Crystal; System; Theory; Remark; Result
protolytic elimination of HBr from SiBr2F2 + HF to form SiBrF3 in the gas phase; -; ωB97X-D3(BJ); -; "ΔS‡ (298 K, 1 bar, singlet path, vs. separated reactants) -137.1 J/(mol K); zero-point energy of the singlet transition state relative to the separated reactants 0.5 kJ/mol"
thiophene adsorbed on Si(111), with one H on each top Si atom; molecular adsorbate, areal density 0.87 nm⁻²; HSE06-D3//r2SCAN+rVV10; not checked against measurements; adsorption energy (negative if bound) -0.42 eV